With HSE06, we obtain for Bi2CuVO7 (bismuth copper vanadium oxide) [P-1, #2] a calculated smallest direct band-gap energy E_g,dir of 1.08 eV, a calculated fundamental gap including spin–orbit effects of 0.70 eV and a calculated smallest direct gap including spin–orbit coupling (SOC) of 1.02 eV.
With GW (G0W0 from r²SCAN), we obtain for BeAs2 (beryllium arsenide) [C2/c, #15] a calculated smallest direct band-gap energy E_g,dir of 1.21 eV, a quasiparticle weight at the valence band maximum of 0.76, a QP weight at the CBM of 0.77, a calculated fundamental gap including spin–orbit effects of 1.13 eV and a calculated smallest direct gap including spin–orbit coupling (SOC) of 1.13 eV.
Calculations on C9H9NO2 [P-1] with HSE06 yield a calculated smallest direct band-gap energy E_g,dir of 4.03 eV and a calculated fundamental gap including spin–orbit effects of 4.03 eV.
With HSE06, we obtain for RbBaScSi3O9 [P2_1/c, #14] a calculated smallest direct band-gap energy E_g,dir of 6.50 eV and a calculated fundamental gap including spin–orbit effects of 6.50 eV.
Calculations on Na2Pd3S4 [Fddd] with HSE06 yield a calculated smallest direct band-gap energy E_g,dir of 1.64 eV and a calculated fundamental gap including spin–orbit effects of 1.63 eV.
With HSE06, we obtain for Cs2Al2O(AsO4)2 [P-1] a calculated smallest direct band-gap energy E_g,dir of 5.97 eV and a calculated fundamental gap including spin–orbit effects of 5.93 eV.
Calculations on KNaRuCl6 (potassium sodium ruthenium chloride) [P-31c, #163] with HSE06 yield a calculated smallest direct band-gap energy E_g,dir of 1.88 eV.
With HSE06, we obtain for K3CeTb2S6 (potassium cerium terbium sulfide) [C2/m, #12] (remark: 4f levels left out) a calculated smallest direct band-gap energy E_g,dir of 2.91 eV.
Calculations on C14H10N4O3 [P-1, #2] with HSE06 yield a calculated smallest direct band-gap energy E_g,dir of 2.36 eV and a calculated fundamental gap including spin–orbit effects of 2.24 eV.
Calculations on Sr4FeRuO8 (strontium iron ruthenium oxide) [Cmmm, #65] with HSE06 yield a calculated smallest direct band-gap energy E_g,dir of 2.07 eV.
Calculations on Ag2GeTeS2 [Imm2, #44] with HSE06 yield a calculated smallest direct band-gap energy E_g,dir of 0.98 eV, a calculated fundamental gap including spin–orbit effects of 0.96 eV and a calculated smallest direct gap including spin–orbit coupling (SOC) of 0.96 eV.
With HSE06, we obtain for KRuBr6 (potassium ruthenium bromide) [F-43m, #216] a calculated smallest direct band-gap energy E_g,dir of 0.70 eV.
Calculations on cubic vacancy-ordered double perovskite Rb2SnI6 with r²SCAN+rVV10 yield a calculated smallest direct band-gap energy E_g,dir of 0.18 eV and a calculated fundamental gap including spin–orbit effects of 0.11 eV.
With HSE06, we obtain for Ba2Cd2O2TeS [P3m1] a calculated smallest direct band-gap energy E_g,dir of 1.53 eV, a calculated fundamental gap including spin–orbit effects of 1.23 eV and a calculated smallest direct gap including spin–orbit coupling (SOC) of 1.23 eV.
With HSE06, we obtain for Rb3NiNp2O9 (rubidium nickel neptunium oxide) [P-3m1, #164] a calculated smallest direct band-gap energy E_g,dir of 1.47 eV.
With HSE06, we obtain for LiPb2B5O10 [P2_1/m, #11] a calculated smallest direct band-gap energy E_g,dir of 5.12 eV, a calculated fundamental gap including spin–orbit effects of 4.45 eV and a calculated smallest direct gap including spin–orbit coupling (SOC) of 4.78 eV.
Calculations on Na2H4Te2O7 [P-1, #2] with HSE06 yield a calculated smallest direct band-gap energy E_g,dir of 5.09 eV, a calculated fundamental gap including spin–orbit effects of 4.98 eV and a calculated smallest direct gap including spin–orbit coupling (SOC) of 5.04 eV.
With r²SCAN+rVV10, we obtain for CuC3H6S3I [P-1] a calculated smallest direct band-gap energy E_g,dir of 1.56 eV and a calculated fundamental gap including spin–orbit effects of 1.27 eV.
Calculations on CuInO(PO4) [Pnma, #62] with HSE06 yield a calculated smallest direct band-gap energy E_g,dir of 4.21 eV.
With r²SCAN, we obtain for LiMg2OsH7 (lithium magnesium osmium hydride) [P6_3/mmc, #194] a calculated smallest direct band-gap energy E_g,dir of 3.73 eV and a calculated fundamental gap including spin–orbit effects of 3.61 eV.
With r²SCAN, we obtain for Zn6VO4(PO4)3 [P1, #1] a calculated smallest direct band-gap energy E_g,dir of 3.84 eV.
With GW (G0W0 from r²SCAN), we obtain for MgMo2O4 (magnesium molybdenum oxide) [Fd-3m, #227] a calculated smallest direct band-gap energy E_g,dir of 2.29 eV, a calculated fundamental gap including spin–orbit effects of 2.29 eV, a quasiparticle weight at the valence band maximum of 0.72 and a QP weight at the CBM of 0.72.
With r²SCAN+rVV10, we obtain for AmI2 (americium iodide) [P2_1/c, #14] a calculated smallest direct band-gap energy E_g,dir of 1.21 eV and a calculated fundamental gap including spin–orbit effects of 0.54 eV.
With HSE06, we obtain for MgV2O5 (magnesium vanadium oxide) [Cmcm, #63] a calculated smallest direct band-gap energy E_g,dir of 3.87 eV.
Calculations on Cs2PtTe2 (cesium platinum telluride) [Immm, #71] with HSE06 yield a calculated smallest direct band-gap energy E_g,dir of 2.34 eV, a calculated fundamental gap including spin–orbit effects of 1.75 eV and a calculated smallest direct gap including spin–orbit coupling (SOC) of 2.30 eV.
With HSE06, we obtain for Na3In3CrBr8 (sodium indium chromium bromide) [C2/m, #12] a calculated smallest direct band-gap energy E_g,dir of 2.79 eV.
Calculations on CsTi3Si2O(PO4)6 [C2/c] with HSE06 yield a calculated smallest direct band-gap energy E_g,dir of 1.49 eV.
Calculations on KTl2VCl6 (potassium thallium vanadium chloride) [R-3, #148] with HSE06 yield a calculated smallest direct band-gap energy E_g,dir of 2.86 eV and a calculated fundamental gap including spin–orbit effects of 2.76 eV.
With HSE06, we obtain for CsCd4As3 (cesium cadmium arsenide) [P4/mmm, #123] a calculated smallest direct band-gap energy E_g,dir of 0.84 eV and a calculated fundamental gap including spin–orbit effects of 0.76 eV.
Calculations on Fe2ScTiO6 (iron scandium titanium oxide) [R3, #146] with r²SCAN+U yield a calculated smallest direct band-gap energy E_g,dir of 1.90 eV.
With HSE06, we obtain for TlPdF3 (thallium palladium fluoride) [Pm-3m, #221] a calculated smallest direct band-gap energy E_g,dir of 3.59 eV.
Calculations on NaLaHgF6 (sodium lanthanum mercury fluoride) [P3, #143] with r²SCAN yield a calculated smallest direct band-gap energy E_g,dir of 4.15 eV and a calculated fundamental gap including spin–orbit effects of 3.80 eV.